* MoOCl3 on H-precovered Mo(110) (10.7 H/nm²), 1.12 nm² cell: RPBE//rev-vdW-DF2 (remark: the same calculation in rev-vdW-DF2 missed its lab check on clean surfaces; it may split as it lands; an adsorbed state may be short-lived) ΔE_ads relative to the clean surface (positive = weaker adsorption) 1.14 eV
* OH-terminated α-cristobalite SiO2(101) bearing 4.9 single Si–OH groups per square nanometer, C atom (in C12H31GaN3; bonded to 2 H, N and C; C-N 1.47 Å, C-C 1.52 Å; one of 4 alike) of reacted Ga(NEt2)3 (turned into C12H31GaN3 (with H from the slab, on O)), coverage 0.61 per nm²: HSE06 ΔSCF on r²SCAN+rVV10 geometries (remark: its lab check passed, but had no case like this; other products may be lower) C 1s BE (vs. E_vac of the adsorbate-free surface, one-point calibration to experiment) 291.10 eV
* rock salt Al0.67Sc0.33N with As on 2.08% of the anion sites, stress-free, one quasi-random Al32Sc16N47As cell: DFT (LDA) (remark: the same calculation in r2SCAN+rVV10 missed its lab check) E − Ewz 63.5 meV per formula unit
* CHC(CF3)O adsorbate on Rh(100): optB88-vdW//rev-vdW-DF2 (remark: the same calculation in rev-vdW-DF2 missed its lab check) formation energy (gas-phase reference states: CH4, H2O, HF, H2) 4.08 eV
* Co(CH2CHCH2)(CO)3* dissociation into Co(CO)3* and CH2CHCH2* on Co(0001): RPBE//rev-vdW-DF2 (remark: a ligand is bound by another atom than usual; it probably has a faster way to split) forward activation barrier from the adsorbed reactant 0.20 eV
* Al2O3 on GaN(0001), N atom (bonded to 3 Ga at 1.84 to 1.85 Å; 2.1 Å from the defect's centre; 6.1 Å into the GaN from the interface at the N face (000-1) of GaN) at a Ga vacancy (charge -3; 6.1 Å into the GaN from the interface at the Ga face (0001) of GaN) in a stack: PBEsol ΔSCF on HSE06 geometries (remark: atoms' shifts narrowly missed their lab check; one small model of the interface; the glass has partly ordered) N 1s binding energy shift with respect to the same atom without the defect -2.25 eV, initial-state part of the defect-induced N 1s BE shift (same atom, with vs. without the defect) -2.29 eV, final-state contribution to the N 1s core-level shift relative to the same atom without the defect 0.04 eV
* C2H4 on the Ti-ended clean TiN(111) slab, coverage 1.08 per nm², intact: r²SCAN+rVV10 (remark: the slab's magnetism is unchecked; the slab's magnetism is probably much exaggerated; at best metastable, as a reacted form is lower in r2SCAN+rVV10) slab deformation energy 0.11 eV, distortion energy of the adsorbate, E_dist,ads 3.48 eV, E_int between the deformed adsorbate and surface -6.29 eV, E_ads,nl (nonlocal dispersion part of the adsorption energy) -0.28 eV, ΔZPE of adsorption -0.05 eV, highest harmonic wavenumber of the adsorbate 3078 cm^-1
* amorphous indium zinc oxide with an atomic In:Zn ratio of 1:1, O atom (bonded to 3 In and 1 Zn at 2.00 to 2.31 Å), defect-free, quenched sample 7: HSE06 on r²SCAN geometries (remark: such values missed their lab check; a learned potential made the glass) ¹⁷O NMR quadrupolar coupling parameter C_Q 2.82 MHz
* amorphous InGaZnO4 with 6.9 OH groups/nm², C atom (in C6H16N2Zr; bonded to 2 H, N and C; one of 2 alike) of the adsorbed product of the step O-H* + O-Zr(NEtMe)3* → (O)2Zr(NEtMe)2* + HNEtMe (earlier: Zr(NEtMe)4 binds at O-H and loses NEtMe as HNEtMe), coverage 0.86 per nm²: r²SCAN ΔSCF on r²SCAN+rVV10 geometries (remark: not checked against measurements; one small patch, and a learned potential made the glass; the surface is metastable, as it has a lower form; the product may have lower forms) C 1s core-electron binding-energy shift referenced to the C with 2 H, N and C neighbours in gas-phase TEMAZr -0.52 eV, initial-state part of the C 1s shift (relative to C bonded to 2 H, N and C in gaseous Zr(NEtMe)4) 0.23 eV, final-state (screening) part of the C 1s shift (relative to C bonded to 2 H, N and C in gaseous Zr(NEtMe)4) -0.75 eV
* monoclinic hafnium oxide, pair made of Zr on the Hf site and Sc on the Hf site, charge +1, spin 1, about C1 symmetry, nucleus: Zr with 7 O at 2.04 to 2.28 Å, part of the defect, 4.53 Å from the atom with the most spin: r²SCAN on HSE06 geometries (remark: the isotropic part lacks core polarization; in a test radical the isotropic part was over 25% off the all-electron value) ⁹¹Zr dipolar hyperfine term T (A∥ = a_iso + 2T) -0.14 MHz
* t-phase Hf0.5Zr0.5O2 (P42/nmc) with 6.25% Sr (cation-site basis) and 3.12% compensating O vacancies (O-site basis), clamped to the polar phase's (001) plane at +2% biaxial strain, in its own lowest orientation, one quasi-random Hf15Zr15Sr2O62 cell: DFT (LDA) (remark: not checked against measurements; the tetragonal cell is distorted, and is tetragonal only on average) shortest cell edge in the pseudocubic setting 4.997 angstrom, intermediate axis length of the pseudocubic unit cell 5.102 angstrom, longest pseudocubic lattice constant 5.324 angstrom
* ferroelectric LiTaO3 (R3c), Re on Ta's site: hybrid DFT (HSE06) (remark: spin-orbit coupling matters here, and is left out; less sure for a partly filled d or f shell; a charge may not be stable; the host's gap is unsure) transition level ε(-1/-2) measured from the VBM 5.19 eV, transition level ε(-1/-2) measured down from the CBM 0.23 eV
* clean (110) facet of NiAl, ordered monolayer of the phosphonic acid C11H26NO3P (R-PO(OH)2 → RPO3H* + ½ H2, R = 11-aminoundecyl), 4.33 molecules per nm², 1 per cell: optB88-vdW on rev-vdW-DF2 geometries (remark: this kind of calculation missed its lab check; such changes were mostly too negative; noisy by about 0.05 eV) work function difference (coated minus uncoated) -2.85 eV
* Ir(cyclo[CCHCHCHCH])(CH2CHCHCH2)* on the Ir(100) surface: optB88-vdW//rev-vdW-DF2 (remark: the same calculation in rev-vdW-DF2 missed its lab check; an adsorbate's ring lies on the surface, and has nearly left its metal) formation energy (reference species: Ir(s), CH4(g), H2(g)) 6.45 eV
* Ni/Re(0001) (single adatom): r²SCAN+rVV10 nearest-neighbour distance to Re at the saddle point for the most facile hop 2.38 angstrom, zTS − z_top(clean) for the lowest-barrier hop 1.88 angstrom, Bader charge at the saddle point of the lowest-barrier hop -0.05 e, magnitude of the adatom's Hirshfeld magnetic moment (spin only) at the easiest hop's transition state 0.92 μ_B
* Al3Zr (zirconium trialuminide) (I4/mmm), freestanding (110) thin film (t = 0.71 nm), D023 structure, 5 atomic layers, both faces Al-terminated, 300 K, current along [1-10]: PBEsol on rescaled r²SCAN geometries (remark: not checked against measurements) ballistic-limit G/W 4.03 G₀/nm, Sharvin conductance per unit cross section GSh/A 0.443 ×10¹⁵ S/m², ballistic conductance per unit area normalised by its bulk value 1.02, bulk-normalized conductivity (CRTA, same τ as bulk) 0.517